Calculated properties

compound, system, functional, remark, result
"disordered RuO2 layer on Ru(0001), with 3.8 OH per nm² (a model of ruthenium's native oxide)", "HfCl4 adsorbed on a full inhibitor layer of pyridine (bound by pyridine → pyridine*; 1.9 per nm²), in-plane cell area 1.57 nm²", r2SCAN+rVV10, not checked against measurements; one patch of a glass that a learned potential made; the reference layer relaxed to a lower form, molecular adsorption energy (negative if bound) -2.95 eV
clean Ru(0001) surface, "reaction Ta(NtBu)(NMe2)3 → Ta(NtBu)(NMe2)2* + NMe2* (Ta(NtBu)(NMe2)3 = (tert-butylimido)tris(dimethylamido)tantalum) at a full inhibitor layer of (dimethylamino)trimethylsilane (bound by SiMe3(NMe2) → SiC5H14N* + ½ H2; 1.9 per nm²), in-plane cell area 1.57 nm²", optB88-vdW//r2SCAN+rVV10, "not checked against measurements; from a constrained structure, not a true saddle; the inhibitors move aside, over an unknown barrier", activation barrier (from the adsorbed state) 2.36 eV
bare (100) face of TiN, "reaction [C5H8N]* + Ru(tmm)(CO)3 → [C5H8N]Ru(tmm)(CO)2* + CO (Ru(tmm)(CO)3 = tricarbonyl(trimethylenemethane)ruthenium) at a full inhibitor layer of pentanenitrile (bound by BuCN → C5H8N* + ½ H2; 2.8 per nm²), 1.78 nm² slab cell, gas phase at 10 Pa", transition-state theory on rev-vdW-DF2//r2SCAN+rVV10, not checked against measurements; with estimated vibrations, log10 of the reverse rate constant in s⁻¹ (250 °C) 10.1; log10 of the reaction probability per collision (250 °C) -17.8
amorphous HfO2 film surface with an areal OH density of 6.7/nm², "reaction [C5H13O2Si]* + MoCl5 → Cl* + [C5H13O2Si]MoCl4* at a full inhibitor layer of trimethoxy(propyl)silane (bound by Si(nPr)(OMe)3 + H* → SiC5H13O2* + CH4O; 2.5 per nm²), 1.19 nm² slab cell, gas phase at 10 Pa", transition-state theory on rev-vdW-DF2//r2SCAN+rVV10, not checked against measurements; an unconfirmed saddle; one patch of a glass that a learned potential made; with estimated vibrations, log10 of the rate constant of the reaction from the adsorbed state in s⁻¹ (400 °C) 0.7
"methylated amorphous SiO2 (a model of SiOCH), with 2.8 Si-CH3 and 1.4 OH per nm²", "bis(N,N'-diisopropylacetamidinato)cobalt adsorbed on a full inhibitor layer of (dimethylamino)trimethylsilane (bound by SiMe3(NMe2) + H* → SiC3H9* + C2H7N; 0.7 per nm²), 1.45 nm² cell", HSE06-D3(BJ)//r2SCAN+rVV10, not checked against measurements; one patch of a glass that a learned potential made; the slab may have a lower form, molecular adsorption energy (negative if bound) -0.95 eV
H-passivated Ge(100)-2×1 with each dimer atom bonded to one H, "reaction Ge-H* + MoOCl4 → Ge-(MoOCl4·H)*, 1.28 nm² slab cell, gas phase at 10 Pa", transition-state theory on optB88-vdW//r2SCAN+rVV10, r2SCAN+rVV10 missed its lab check on sticking probabilities; a higher saddle may lie on the way; an electron probably moves on adsorption; with estimated vibrations, log10 of the rate constant of the reaction from the adsorbed state in s⁻¹ (250 °C) 2.4
clean Co(0001) surface, "dicarbonyl(cyclopentadienyl)cobalt adsorbed on a full inhibitor layer of (dimethylamino)trimethylsilane (bound by SiMe3(NMe2) → SiC5H14N* + ½ H2; 2.0 per nm²), less one molecule per cell,, 1.47 nm² slab cell, gas phase at 10 Pa", transition-state theory on optB88-vdW//r2SCAN+rVV10, not checked against measurements; with estimated vibrations, "log10 of the equilibrium fractional coverage by the intact molecule, ignoring reactions (250 °C) 0.0"
"amorphous WO3 slab with a surface OH density of 4.1 per nm², modeling the native oxide on tungsten", "reaction C4H10O3P* + H* → BuPO3H2 at a full inhibitor layer of butylphosphonic acid (bound by BuPO3H2 + OH* → PC4H10O3* + H2O; 1.4 per nm²), in-plane cell area 1.46 nm²", transition-state theory on ωB97M-V//r2SCAN+rVV10, r2SCAN+rVV10 missed its lab check on layers' densities and losses; one patch of a glass that a learned potential made; the reference surface relaxed to a lower form, Arrhenius activation energy of the forward reaction (250 °C) 0.14 eV; log10 of the rate constant of the forward reaction in s⁻¹ (250 °C) 11.6; log10 of the reverse rate constant in s⁻¹ (250 °C) 12.9; Arrhenius activation energy of desorption of the gaseous product (250 °C) 2.44 eV; log10 of the rate constant of desorption of the gaseous product in s⁻¹ (250 °C) -2.4
H-passivated Si(100)-2×1 with each dimer atom bonded to one H, "reaction Si-H* + Mo(NtBu)2(NMe2)2 → Si-NMe2* + MoH(NtBu)2(NMe2) (Mo(NtBu)2(NMe2)2 = bis(tert-butylimido)bis(dimethylamido)molybdenum), in-plane cell area 2.36 nm²", rev-vdW-DF2//r2SCAN+rVV10, not checked against measurements, reaction energy (from the separated reactants to the adsorbed products) -0.37 eV; reaction energy (from the separated reactants to the separated products) 0.06 eV; desorption energy of the gaseous product 0.42 eV
clean W(110) surface, "MoCl5 adsorbed on a full inhibitor layer of phenol (bound by phenol → C6H5O* + ½ H2; 2.7 per nm²), less one molecule per cell,, in-plane cell area 1.48 nm²", r2SCAN+rVV10, -, shortest distance from the molecule's Cl to the surface's W 2.41 Å; shortest distance from the molecule's Mo to the surface's W 2.75 Å; height of the precursor's Mo above the undisturbed layer's top heavy atom 0.3 Å; net Bader charge of the adsorbed molecule -1.63 e
bare (100) face of TiC, "reaction Ru(tmm)(CO)3 → Ru(tmm)(CO)2* + CO* (Ru(tmm)(CO)3 = tricarbonyl(trimethylenemethane)ruthenium) at a full inhibitor layer of butanethiol (bound by BuSH → C4H9S* + H*; 2.5 per nm²), in-plane cell area 1.21 nm²", optB88-vdW//r2SCAN+rVV10, not checked against measurements, reaction energy (from the separated reactants to the adsorbed products) -0.66 eV
"Cu2O(100) with 5.6 bridging OH per nm² (a model of copper's native oxide), carrying the product of O-H* + WF6 → O-WF5* + HF", "H2 adsorbed, 1.43 nm² cell, gas at 10 Pa", transition-state theory on rev-vdW-DF2//r2SCAN+rVV10, not checked against measurements, "log10 of the equilibrium fractional coverage by the intact molecule, ignoring reactions (250 °C) -7.9"
bare c-TaN(100) (distorted), "reaction HfCp(NMe2)3 → Hf(C5H5)(NMe2)2* + NMe2* (HfCp(NMe2)3 = (cyclopentadienyl)tris(dimethylamido)hafnium), in-plane cell area 1.54 nm²", r2SCAN+rVV10, not checked against measurements; a structure isn't fully relaxed; the ideal slab's distortion is peculiar to this cell, reaction energy (from the separated reactants to the adsorbed products) -4.27 eV
clean Cu(111) surface, "reaction Ru(tmm)(CO)3 → Ru(tmm)(CO)2* + CO* (Ru(tmm)(CO)3 = tricarbonyl(trimethylenemethane)ruthenium) at a full inhibitor layer of thiophene (bound by thiophene → C4H3S* + ½ H2; 4.7 per nm²), less one molecule per cell,, in-plane cell area 1.48 nm²", r2SCAN+rVV10, "not checked against measurements; the inhibitors move aside, over an unknown barrier", reaction energy (from the separated reactants to the adsorbed products) -0.16 eV
product state of O-H* + Mo(PhEt)2 → O-Mo(PhEt)(PhEt·H)* on a-Ta2O5 at 4.7 OH nm⁻², "reaction Mo(PhEt)(PhEt·H)* + H2 → MoH(PhEt)* + PhEt·H2, 1.27 nm² slab cell, gas phase at 10 Pa", transition-state theory on r2SCAN+rVV10, not checked against measurements; a lower path may exist; a structure isn't fully relaxed; one patch of a glass that a learned potential made; the precursor's own reaction is doubtful; the reference surface isn't in its lowest form; the saddle may be that of another motion; the slab has a lower form; the surface rearranged as it relaxed, log10 of the reverse rate constant in s⁻¹ (250 °C) 10.0; log10 of the reaction probability per collision (250 °C) -8.7
bare (110) face of NiAl, "reaction Hf(MeCp)2Me(OMe) → Hf(MeCp)2Me* + OMe* (Hf(MeCp)2Me(OMe) = methoxo(methyl)bis(methylcyclopentadienyl)hafnium), in-plane cell area 0.92 nm²", optB88-vdW//r2SCAN+rVV10, not checked against measurements, "reaction energy (from the separated reactants to the adsorbed products, with the surface annealed) -0.50 eV"